Computed values

Q: What does PBEsol give for a neutral Ta antisite on the Zr site in ZrTa₂C₃ (C2/c) (36-atom cell)?
A: The average DOS within approximately ±0.4 eV of the Fermi level is 0.291 states/eV per atom.

Task: estimate the MACE-MPA-0 (machine-learned potential) result for Ir-site Rh (next to 6 Ga and 7 Ir) in Ir₂Ga (P2/m) (1 in 16).
Answer: substitution energy -0.44 eV

Task: estimate the mBEEF result for Mn-site vanadium in TiMnO₄ (I4̄m2) (1 in 5) (remark: doubtful: it includes the strain energy of another functional's geometry).
Answer: substitution energy -1.94 eV

Q: What does r2SCAN give for Hf₂MoPd (Fm3̄m)?
A: The average volume per atom is 17.8 Å3/atom.